First-principles data

a 3-atom Mo cluster on bare monoclinic WO3(001), lowest flat-lying form
functional: r2SCAN+rVV10
remark: may include a change of the surface itself; an atom lies within the surface
minimum Mo–Mo distance within the cluster: 2.42 angstrom
shortest interatomic distance to O in the surface: 1.95 angstrom
total Bader charge of the cluster: 3.94 e
Σm_Hirshfeld over the cluster atoms (spin only): 0.9 μ_B
E_adh (vs. isolated cluster at its as-adsorbed geometry, positive if bound): 9.31 eV